First-principles data

When Nb4GeB2P (P-6m2) is calculated with DFT (r2SCAN), the number of electrons in occupied 2p states per B atom is 2.4, the barycentre of the filled part of the B 2p band referenced to the Fermi energy is -2.99 eV, the number of electrons in occupied 3p states per P atom is 3.5 and the barycentre of the filled part of the P 3p band referenced to the Fermi energy is -3.90 eV.
When K5Pr4Si4O16F (I-4) is calculated with DFT (r2SCAN), the number of electrons in occupied 2p states per O atom is 5.1, the occupied O 2p band centre relative to the VBM is -1.74 eV, the number of electrons in occupied 2p states per F atom is 5.6 and the occupied F 2p band centre relative to the VBM is -2.99 eV.
When Cs2Na2TiTe4 (C222) is calculated with r2SCAN+rVV10, the number of electrons in occupied 5p states per Cs atom is 6.0, the occupied Cs 5p band centre relative to the VBM is -8.67 eV, the number of electrons in occupied 3d states per Ti atom is 2.7, the occupied Ti 3d band centre relative to the VBM is -1.59 eV, the number of electrons in occupied 5s states per Te atom is 1.8 and the occupied Te 5s band centre relative to the VBM is -10.05 eV.
When CaLa2Pt4Ga3 (P-4m2) is calculated with DFT (r2SCAN), the number of electrons in occupied 4s states per Ga atom is 1.3, the barycentre of the filled part of the Ga 4s band referenced to the Fermi energy is -6.77 eV, the number of electrons in occupied 4p states per Ga atom is 2.3 and the barycentre of the filled part of the Ga 4p band referenced to the Fermi energy is -3.00 eV.
When Na3Ba3As2P (P-62m) is calculated with r2SCAN+rVV10, the number of electrons in occupied 3p states per P atom is 4.8 and the occupied P 3p band centre relative to the VBM is -1.28 eV.
When Zr6In5Sn (Immm) is calculated with DFT (r2SCAN), the number of electrons in occupied 4d states per Zr atom is 3.1, the barycentre of the filled part of the Zr 4d band referenced to the Fermi energy is -1.64 eV, the number of electrons in occupied 5s states per In atom is 1.1, the barycentre of the filled part of the In 5s band referenced to the Fermi energy is -6.19 eV, the number of electrons in occupied 5p states per In atom is 2.3 and the barycentre of the filled part of the In 5p band referenced to the Fermi energy is -2.87 eV.
We ran DFT (r2SCAN) on HfTiZnAl (P4mm) and found that its number of electrons in occupied 5d states per Hf atom is 3.4, its barycentre of the filled part of the Hf 5d band referenced to the Fermi energy is -1.97 eV, its number of electrons in occupied 3d states per Ti atom is 3.0, its barycentre of the filled part of the Ti 3d band referenced to the Fermi energy is -1.59 eV, its number of electrons in occupied 3d states per Zn atom is 9.9 and its barycentre of the filled part of the Zn 3d band referenced to the Fermi energy is -7.31 eV.
We ran DFT (r2SCAN) on Tl2Ti2O7 (C2/m) and found that its number of electrons in occupied 2p states per O atom is 4.9 and its occupied O 2p band centre relative to the VBM is -1.99 eV.
When Sm2AlGe6 (C2/m) is calculated with DFT (r2SCAN), the number of electrons in occupied 4p states per Ge atom is 2.7 and the barycentre of the filled part of the Ge 4p band referenced to the Fermi energy is -3.60 eV.
When MgMo2O2(PO4)2 (P-1) is calculated with r2SCAN+U, the number of electrons in occupied 4d states per Mo atom is 3.7, the occupied Mo 4d band centre relative to the VBM is -3.63 eV, the number of electrons in occupied 3p states per P atom is 1.0, the occupied P 3p band centre relative to the VBM is -6.45 eV, the number of electrons in occupied 2p states per O atom is 5.0 and the occupied O 2p band centre relative to the VBM is -4.07 eV.
We ran DFT (r2SCAN) on RhPd12Cu3 (P4/mmm) and found that its number of electrons in occupied 4d states per Rh atom is 8.2, its barycentre of the filled part of the Rh 4d band referenced to the Fermi energy is -2.48 eV, its number of electrons in occupied 4d states per Pd atom is 9.3, its barycentre of the filled part of the Pd 4d band referenced to the Fermi energy is -2.71 eV, its number of electrons in occupied 3d states per Cu atom is 9.8 and its barycentre of the filled part of the Cu 3d band referenced to the Fermi energy is -2.03 eV.
When Sc2HfNb3N6 (C2/m) is calculated with DFT (r2SCAN), the number of electrons in occupied 2p states per N atom is 4.1 and the barycentre of the filled part of the N 2p band referenced to the Fermi energy is -5.51 eV.
We ran DFT (r2SCAN) on AgZnAl2 (R3m) and found that its number of electrons in occupied 4d states per Ag atom is 9.8, its barycentre of the filled part of the Ag 4d band referenced to the Fermi energy is -5.65 eV, its number of electrons in occupied 3d states per Zn atom is 10, its barycentre of the filled part of the Zn 3d band referenced to the Fermi energy is -7.91 eV, its number of electrons in occupied 3p states per Al atom is 2.3 and its barycentre of the filled part of the Al 3p band referenced to the Fermi energy is -4.42 eV.
When Ir3ZnAl2 (P4/mmm) is calculated with DFT (r2SCAN), the number of electrons in occupied 5d states per Ir atom is 8.3, the barycentre of the filled part of the Ir 5d band referenced to the Fermi energy is -3.16 eV, the number of electrons in occupied 3d states per Zn atom is 10, the barycentre of the filled part of the Zn 3d band referenced to the Fermi energy is -7.19 eV, the number of electrons in occupied 3p states per Al atom is 2.2 and the barycentre of the filled part of the Al 3p band referenced to the Fermi energy is -4.94 eV.
We ran DFT (r2SCAN) on Hf4ZrN4 (I4/m) and found that its number of electrons in occupied 5d states per Hf atom is 2.5, its barycentre of the filled part of the Hf 5d band referenced to the Fermi energy is -3.96 eV, its number of electrons in occupied 4d states per Zr atom is 2.9, its barycentre of the filled part of the Zr 4d band referenced to the Fermi energy is -2.58 eV, its number of electrons in occupied 2p states per N atom is 4.1 and its barycentre of the filled part of the N 2p band referenced to the Fermi energy is -5.65 eV.
When LaZrPd4Al2 (P-6m2) is calculated with DFT (r2SCAN), the number of electrons in occupied 5d states per La atom is 2.0, the barycentre of the filled part of the La 5d band referenced to the Fermi energy is -2.42 eV, the number of electrons in occupied 4f states per La atom is 0.2, the barycentre of the filled part of the La 4f band referenced to the Fermi energy is -2.31 eV, the number of electrons in occupied 4d states per Zr atom is 2.8 and the barycentre of the filled part of the Zr 4d band referenced to the Fermi energy is -2.61 eV.
We ran DFT (r2SCAN) on LiZnGe (P-6m2) and found that its number of electrons in occupied 3d states per Zn atom is 10, its barycentre of the filled part of the Zn 3d band referenced to the Fermi energy is -7.48 eV, its number of electrons in occupied 4s states per Ge atom is 1.6, its barycentre of the filled part of the Ge 4s band referenced to the Fermi energy is -8.54 eV, its number of electrons in occupied 4p states per Ge atom is 3.9 and its barycentre of the filled part of the Ge 4p band referenced to the Fermi energy is -2.66 eV.
When Ba2Mg2GeSi (P4mm) is calculated with DFT (r2SCAN), the number of electrons in occupied 3p states per Si atom is 4.4 and the barycentre of the filled part of the Si 3p band referenced to the Fermi energy is -1.74 eV.
When Sc3Ag9Zn2 (Immm) is calculated with DFT (r2SCAN), the number of electrons in occupied 3d states per Sc atom is 1.8, the barycentre of the filled part of the Sc 3d band referenced to the Fermi energy is -1.82 eV, the number of electrons in occupied 4d states per Ag atom is 9.8, the barycentre of the filled part of the Ag 4d band referenced to the Fermi energy is -5.17 eV, the number of electrons in occupied 3d states per Zn atom is 10 and the barycentre of the filled part of the Zn 3d band referenced to the Fermi energy is -7.56 eV.
We ran r2SCAN+rVV10 on RbTlHg2Cl6 (C2/c) and found that its number of electrons in occupied 4p states per Rb atom is 6.0, its occupied Rb 4p band centre relative to the VBM is -9.10 eV, its number of electrons in occupied 6s states per Tl atom is 1.9, its occupied Tl 6s band centre relative to the VBM is -3.16 eV, its number of electrons in occupied 6p states per Tl atom is 0.9 and its number of electrons in occupied 5d states per Hg atom is 9.9.
When Ir2TaAl (P4/mmm) is calculated with DFT (r2SCAN), the number of electrons in occupied 5d states per Ir atom is 8.0, the barycentre of the filled part of the Ir 5d band referenced to the Fermi energy is -3.40 eV, the number of electrons in occupied 5d states per Ta atom is 3.9, the barycentre of the filled part of the Ta 5d band referenced to the Fermi energy is -2.94 eV, the number of electrons in occupied 3p states per Al atom is 2.3 and the barycentre of the filled part of the Al 3p band referenced to the Fermi energy is -4.81 eV.
We ran r2SCAN+rVV10 on C4H8Cl4O2Re (C2/c) and found that its number of electrons in occupied 2p states per O atom is 4.4, its occupied O 2p band centre relative to the VBM is -4.57 eV, its number of electrons in occupied 3p states per Cl atom is 5.3 and its occupied Cl 3p band centre relative to the VBM is -2.39 eV.
We ran DFT (r2SCAN) on La2Ni3AgGa4 (P-4m2) and found that its number of electrons in occupied 5d states per La atom is 2.2, its barycentre of the filled part of the La 5d band referenced to the Fermi energy is -2.44 eV, its number of electrons in occupied 4f states per La atom is 0.2, its barycentre of the filled part of the La 4f band referenced to the Fermi energy is -1.56 eV, its number of electrons in occupied 3d states per Ni atom is 8.9 and its barycentre of the filled part of the Ni 3d band referenced to the Fermi energy is -1.68 eV.
We ran DFT (r2SCAN) on GdBi2O4I (P4/mmm) and found that its number of electrons in occupied 6p states per Bi atom is 1.5, its occupied Bi 6p band centre relative to the VBM is -3.69 eV, its number of electrons in occupied 2p states per O atom is 5.0, its occupied O 2p band centre relative to the VBM is -2.64 eV, its number of electrons in occupied 5p states per I atom is 5.5 and its occupied I 5p band centre relative to the VBM is -1.43 eV.
When HfZrMnRh (P4mm) is calculated with DFT (r2SCAN), the number of electrons in occupied 5d states per Hf atom is 3.0, the barycentre of the filled part of the Hf 5d band referenced to the Fermi energy is -2.54 eV, the number of electrons in occupied 4d states per Zr atom is 3.0, the barycentre of the filled part of the Zr 4d band referenced to the Fermi energy is -2.43 eV, the number of electrons in occupied 3d states per Mn atom is 6.0 and the barycentre of the filled part of the Mn 3d band referenced to the Fermi energy is -1.31 eV.
We ran r2SCAN+rVV10 on LiPaCl5 (C2/c) and found that its number of electrons in occupied 6d states per Pa atom is 2.1, its number of electrons in occupied 5f states per Pa atom is 1.8, its occupied Pa 5f band centre relative to the VBM is -1.54 eV, its number of electrons in occupied 3p states per Cl atom is 5.4 and its occupied Cl 3p band centre relative to the VBM is -3.96 eV.
We ran DFT (r2SCAN) on BaF2 (P-62m) and found that its number of electrons in occupied 5p states per Ba atom is 5.9, its occupied Ba 5p band centre relative to the VBM is -8.31 eV, its number of electrons in occupied 2p states per F atom is 5.8 and its occupied F 2p band centre relative to the VBM is -0.74 eV.
When TiBr2 (P-3m1) is calculated with r2SCAN+U+rVV10, the number of electrons in occupied 3d states per Ti atom is 2.7, the occupied Ti 3d band centre relative to the VBM is -1.19 eV, the number of electrons in occupied 4p states per Br atom is 5.5 and the occupied Br 4p band centre relative to the VBM is -3.81 eV.
When KTlGe2O6 (C2/c) is calculated with DFT (r2SCAN), the number of electrons in occupied 3p states per K atom is 6.0, the occupied K 3p band centre relative to the VBM is -10.71 eV, the number of electrons in occupied 6s states per Tl atom is 0.7, the occupied Tl 6s band centre relative to the VBM is -5.31 eV, the number of electrons in occupied 6p states per Tl atom is 0.7 and the occupied Tl 6p band centre relative to the VBM is -2.99 eV.
We ran DFT (r2SCAN) on La2ScNi3Ge4 (P-4m2) and found that its number of electrons in occupied 3d states per Ni atom is 8.9, its barycentre of the filled part of the Ni 3d band referenced to the Fermi energy is -1.86 eV, its number of electrons in occupied 4s states per Ge atom is 1.4, its barycentre of the filled part of the Ge 4s band referenced to the Fermi energy is -8.59 eV, its number of electrons in occupied 4p states per Ge atom is 3.1 and its barycentre of the filled part of the Ge 4p band referenced to the Fermi energy is -2.73 eV.
When C4H10CuN2O4 (C2/m) is calculated with r2SCAN+rVV10, the number of electrons in occupied 2p states per C atom is 2.3, the occupied C 2p band centre relative to the VBM is -5.90 eV, the number of electrons in occupied 2p states per O atom is 4.7 and the occupied O 2p band centre relative to the VBM is -3.91 eV.
When Na4Pb (I4/m) is calculated with DFT (r2SCAN), the number of electrons in occupied 6s states per Pb atom is 1.8, the barycentre of the filled part of the Pb 6s band referenced to the Fermi energy is -8.13 eV, the number of electrons in occupied 6p states per Pb atom is 3.9 and the barycentre of the filled part of the Pb 6p band referenced to the Fermi energy is -1.16 eV.